Task: estimate the r²SCAN result for ZrAsP [Pnma, no. 62].
Answer: As–As nearest-neighbor distance 2.54 Å and nearest-neighbour Zr–P distance 2.73 Å